Task: estimate the DFT (r2SCAN) result for Al3 Ga1 (211) (Pm-3m, cubic).
Answer: surface energy σ 0.85 J m⁻²

Task: estimate the DFT (r2SCAN) result for Cd1 Mg40 N32 Zn7 (010) (Imm2, orthorhombic).
Answer: surface energy σ 1.30 J m⁻²

Task: estimate the r²SCAN+rVV10 result for the (10-11) surface of LiScTeSe (P3m1).
Answer: surface energy σ 0.53 J m⁻²

Q: What does DFT (r2SCAN) give for Si1 Zr3 (121) (P4₂/n, tetragonal)?
A: The surface energy σ is 2.00 J m⁻².

Task: estimate the r²SCAN+rVV10 result for Os1 Re1 Ti2 (210) (Fm-3m, cubic).
Answer: surface energy σ 3.67 J m⁻²

Task: estimate the DFT (r2SCAN) result for Al1 La3 Te6 (110) (Cmc2₁, orthorhombic).
Answer: surface energy σ 0.38 J m⁻²

Q: What does DFT (r2SCAN) give for Ca1 Cu2 O8 V2 (111) (P2₁/c, monoclinic)?
A: The surface energy σ is 0.64 J m⁻².

Task: estimate the DFT (r2SCAN) result for half-Heusler ZrPtSn (100).
Answer: surface energy σ 1.94 J m⁻²

Task: estimate the DFT (r2SCAN) result for Mg2 O3 Zn1 (310) (Cmc2₁, orthorhombic).
Answer: surface energy σ 1.36 J m⁻²

Q: What does DFT (r2SCAN) give for the (210) surface of VGe (P213)?
A: The surface energy σ is 1.75 J m⁻².

Q: What does r²SCAN+rVV10 give for As1 Rh3 Se7 (10-10) (R3, rhombohedral) (remark: may be polar)?
A: The surface energy σ is 1.15 J m⁻².

Q: What does DFT (r2SCAN) give for Al4 Gd4 O11 (021) (Pm, monoclinic)?
A: The surface energy σ is 1.58 J m⁻².

Q: What does r²SCAN+rVV10 give for Hg4 In5 Se1 (111) (R-3m, rhombohedral)?
A: The surface energy σ is 0.54 J m⁻².

Q: What does r²SCAN+rVV10 give for La4 Pb1 Sb2 (001) (I-42d, tetragonal)?
A: The surface energy σ is 0.99 J m⁻².

Task: estimate the DFT (r2SCAN) result for Mn1 Nb1 (210) (Pm-3m, cubic) (spin-unpolarized).
Answer: surface energy σ 3.24 J m⁻²

Q: What does DFT (r2SCAN) give for orthorhombic perovskite strontium metaplumbate (010) (remark: may be polar)?
A: The surface energy σ is 0.99 J m⁻².